Simulation summary

1. atomic nitrogen adsorbed on molybdenum (110) with NH preadsorbed at 7.1 per nm², slab area 1.12 × 10⁻¹⁴ cm² per cell: rev-vdW-DF2 (remark: the layer has a lower arrangement that the search missed; the search may have missed a lower arrangement of the layer) smallest bond length between N of the adsorbate and Mo of the surface 1.98 angstrom